Calculated properties

r2SCAN on HSE06 geometries gives C on Al's site next to Zn on Al's site in alpha-Al2O3 (R-3c) (charge +2, spin 1, about C1 symmetry, nucleus: O with 3 Al at 1.79 to 1.88 Å, 2.51 Å from the atom with the most spin) a C_Q(¹⁷O) of 3.33 MHz and a net spin within the atom's Voronoi cell of 0.105 electrons.
r2SCAN on HSE06 geometries gives a vanadium substitutional on zirconium in monoclinic zirconium dioxide (P21/c) (charge +2, spin 1/2, about C1 symmetry, nucleus: O with 4 Zr at 2.15 to 2.30 Å, 2.54 Å from the atom with the most spin) (remark: a lower, rearranged state exists) a C_Q(¹⁷O) of -0.76 MHz and a net spin within the atom's Voronoi cell of 0.023 electrons.